Computed values

H interstitial (H_i) near the interface, o-HfO2(100) on a-Al2O3, at a depth of 6.3 Å inside orthorhombic HfO2 measured from interface 2, with 1 O bond(s) in the +1 charge state and 2 Hf bond(s) in the -1 charge state; r2SCAN meta-GGA (remark: one site in one model; the H stays a proton, with its electrons on the stack's own atoms; its depth differs with its charge; the same calculation in HSE06 missed its lab check); effective Hubbard correlation energy U of the defect at charge 0 -3.10 eV
Hf-site Zn near the a-HfO2/a-InGa3Zn2O8 interface, z = 1.3 Å into a-HfO2 (z = 0 at interface 2), bonding neighbors: 6 O; HISS (remark: one site in one model; involves a charge at which the stack's own anions bond to each other; not converged with the cell's size; a broken-symmetry spin state; the same calculation in HSE06 missed its lab check); effective Hubbard correlation energy U of the defect at charge +1 -2.47 eV
Si-site vacancy in the interface region of SiO2 on a 4H-SiC(1-100) substrate, depth 0.2 Å on the 4H-SiC side of interface 2, 3C+1O coordination; TASK (remark: one site in one model; a broken-symmetry spin state; the same calculation in HSE06 missed its lab check); effective Hubbard correlation energy U of the defect at charge -2 1.00 eV
Ge vacancy near the SiO2/Si0.75Ge0.25(110) interface (Si0.75Ge0.25 strained to Si), 8.7 Å into Si0.75Ge0.25 from interface 1, local environment 2 Ge + 2 Si; r2SCAN meta-GGA (remark: one site in one model; the same calculation in HSE06 missed its lab check); effective Hubbard correlation energy U of the defect at charge +1 0.21 eV; effective Hubbard correlation energy U of the defect at charge 0 0.50 eV; effective Hubbard correlation energy U of the defect at charge -1 0.39 eV; effective Hubbard correlation energy U of the defect at charge -2 0.29 eV; effective Hubbard correlation energy U of the defect at charge -3 0.34 eV
nitrogen vacancy (V_N) in the vicinity of the Al2SiO5/GaN(0001) interface, GaN side of interface 2, the N-face (000-1) of GaN facing Al2SiO5, 3.5 Å in, 4 Ga neighbours; r2SCAN meta-GGA (remark: one site in one model; the same calculation in HSE06 missed its lab check); effective Hubbard correlation energy U of the defect at charge 0 -0.08 eV
Al vacancy near the interface of Si3N4 on polar Al0.25Ga0.75N surfaces, distance into Al0.25Ga0.75N from interface 1 of 5.8 Å, interface 1 being the metal-polar (0001) face of Al0.25Ga0.75N against Si3N4, neighbours 4 N; r2SCAN meta-GGA (remark: one site in one model; a broken-symmetry spin state; the same calculation in HSE06 missed its lab check); effective Hubbard correlation energy U of the defect at charge 0 1.72 eV
interstitial H near the interface of SiO2 on Si(001), 2.7 Å into the amorphous SiO2 from interface 1, bonded to 1 O at charge +1, bonded to 1 Si at charge -1; r2SCAN meta-GGA (remark: one site in one model; its depth differs with its charge; the same calculation in HSE06 missed its lab check); effective Hubbard correlation energy U of the defect at charge 0 -0.80 eV
As on Ga's site near the interface of Al2O3 on cation-terminated In0.5Ga0.5As(001), 3.1 Å into the In0.5Ga0.5As from interface 1, the upper cation-terminated (001) face of In0.5Ga0.5As against Al2O3, at a site bonded to 4 As; TASK (remark: one site in one model; the defect moves or rebonds away from this site; the same calculation in HSE06 missed its lab check); effective Hubbard correlation energy U of the defect at charge +1 0.28 eV
O interstitial near the interfaces of a HfO2/SiO2/Si(001) gate stack, 0.6 Å deep in the Si from interface 1, upper Si(001) surface facing SiO2, bonds to 2 Si at charge 0 vs. 2 Si at charge -2; HSE06 hybrid DFT (remark: one site in one model; its rebonding leaves an atom further out short of a bond; the defect moves or rebonds away from this site; not converged with the cell's size; its depth differs with its charge; this method missed its lab check); effective Hubbard correlation energy U of the defect at charge -1 -2.32 eV
N on Si's site near the interface of pseudomorphic Si0.75Ge0.25 on Si(001), depth 3.7 Å in Si (interface 1), site coordinated by 4 Si; HISS (remark: one site in one model; the same calculation in HSE06 missed its lab check); effective Hubbard correlation energy U of the defect at charge 0 0.72 eV